DFT results

1. cesium tetrabromomanganate (No. 139): DFT-PBEsol (remark: not the ground state) total magnetic moment per atom 0.71 μB per atom
2. Rb<sub>2</sub>KAu<sub>3</sub>Bi<sub>2</sub> (No. 166): SOGGA theoretical E<sub>g</sub>^dir 0.955 eV
3. Cd<sub>3</sub>MgS<sub>2</sub>Te<sub>2</sub> (No. 25): DFT-PBEsol (remark: without LO-TO splitting) top zone-centre optical mode 320 1/cm
4. BaTa<sub>2</sub>S<sub>6</sub> (No. 12): mTASK electron band mass 0.75 m_e